Computed values

According to DFT (PBEsol), GeSi₃C₃Sn (Cm) ((010) biaxial strain, ε_∥ = +1%, ε_⊥ = 0) has a ΔE vs. the undeformed cell of 2.970 meV per atom and a mean in-plane stress σ_∥ (positive = tensile) of 3.516 GPa.
At the DFT-LDA level, Pt2Si2S3O3 (Cm) (remark: doubtful: it includes the strain energy of another functional's geometry) shows a formation energy of -1.2 eV/atom.
According to r2SCAN meta-GGA, Y3Zn2CdIn6 (C2/m) (-1% uniaxial strain along [010]) has a wavenumber of the lowest-lying optical phonon at the Brillouin zone centre (negative if imaginary) of 44.04 cm-1.
According to MACE-MPA-0 (machine-learned potential), Cs₂Sn₂Cl₅I (Amm2) (-1% equibiaxial strain in (001)) has a volume of 38 Å^3/atom.